further Cl atom added to Ir(111) with an existing Cl coverage of 6.8 atoms nm⁻², 1.03 nm² cell
functional: rev-vdW-DF2
smallest bond length between Cl of the adsorbate and Ir of the surface: 2.33 Å